Computed values

Ti at the symmetric tilt GB in hcp Ru with boundary plane (11-22) and tilt axis [1-100], substitutional (Ru replaced), solute loading 4.23 atoms per nm² / LAK + Landauer transport (remark: the same calculation in r2SCAN missed its lab check on pure metals' clean boundaries; may not be converged) / increase in resistance-area product over the clean boundary: 0.213 fΩ m² / specific resistance: 0.606 fΩ m² / mean reflection coefficient for electrons: 50.6 % / Landauer conductance divided by cross-sectional area: 0.8339 ×10¹⁵ S/m²
N at the Σ3 (111)[1-10] symmetric tilt grain boundary (coherent twin) in fcc Rh, interstitial, 1.33 solute atoms per nm² / r2SCAN + Landauer transport (remark: this method missed its lab check on pure metals' clean boundaries; the solute hardly binds there; the solute's site lies off the boundary plane; may not be converged) / increase in resistance-area product over the clean boundary: 0.0431 fΩ m² / specific resistance: 0.117 fΩ m² / mean reflection coefficient for electrons: 20.5 % / Landauer conductance divided by cross-sectional area: 1.759 ×10¹⁵ S/m²
Ta at the Σ5 (310)[001] symmetric tilt grain boundary in bcc Mo, substituting for Mo, 1.27 solute atoms per nm² / PBEsol + Landauer transport (remark: the same calculation in r2SCAN missed its lab check on pure metals' clean boundaries; the solute hardly binds there; the solute's site lies off the boundary plane; may not be converged) / increase in resistance-area product over the clean boundary: 0.030 fΩ m² / specific resistance: 0.668 fΩ m² / mean reflection coefficient for electrons: 45.8 % / Landauer conductance divided by cross-sectional area: 0.6860 ×10¹⁵ S/m²
Si at the Σ5 (210)[001] symmetric tilt grain boundary of Cu (fcc), substitutional (Cu replaced), solute loading 3.5 atoms per nm² / PBEsol + Landauer transport (remark: the same calculation in r2SCAN missed its lab check on pure metals' clean boundaries; the solute changed the boundary's structure; may not be converged) / increase in resistance-area product over the clean boundary: 0.211 fΩ m² / specific resistance: 0.350 fΩ m² / mean reflection coefficient for electrons: 28.9 % / Landauer conductance divided by cross-sectional area: 0.8249 ×10¹⁵ S/m²
Mg on the Al site at the Σ3 (112)[1-10] symmetric tilt grain boundary of CsCl-type NiAl, with 4.98 solute atoms per square nanometre / LAK + Landauer transport (remark: the same calculation in r2SCAN missed its lab check on pure metals' clean boundaries; may not be converged) / increase in resistance-area product over the clean boundary: 0.087 fΩ m² / specific resistance: 0.393 fΩ m² / mean reflection coefficient for electrons: 29.1 % / Landauer conductance divided by cross-sectional area: 0.7418 ×10¹⁵ S/m²